According to r2SCAN, N4TaTi4 (space group I4/m, no. 87) (element: O) has a theoretical band gap after filling with oxygen of 0.00 eV.